Computed values

PBEsol predicts that In₆P₃As₂Sb in P4̄m2 has a calculated band gap of 0.00 eV. PBE gives HfTiBa₂O₆ in Fm3̄m (external pressure of 8 GPa) a calculated band gap of 2.52 eV. Experiment gives BaHf0.5Ti0.5O3 (alloy, amorphous) an optical gap of 4.6 eV (film, direct allowed transition fit, spectroscopic ellipsometry). r2SCAN0 gives GaCu₂ScO₄ in P3̄m1 (cell parameters taken from ScCu₂InO₄) a calculated band gap of 2.86 eV. r2SCAN gives ordered RuGe₀.₂Si₀.₈ in R3̄m a calculated band gap of 0.00 eV. HSE06@PBE gives a two-dimensional structure of PtZrS₂Se₂ (biaxially strained in plane by +3.2%) a calculated band gap of 1.39 eV. HSE06@PBE predicts that Cs2NaAuCl6 in I4/mmm has a calculated band gap of 2.18 eV. PBEsol gives ZrS₂ (zirconium disulfide) in P2₁/c (ε_biax = -0.8% in the (010) plane) a calculated band gap of 0.41 eV. As measured, unstrained ZrS2 (C6, P-3m1) has a band gap of 1.68 eV (indirect). HSE06@PBE gives YTaO4 in P-4m2 (at 4.5 GPa) a calculated band gap of 4.32 eV. Measurements on YTaO4 (phase not stated) at ambient pressure find an optical gap of 5.0 eV (luminescence excitation spectrum).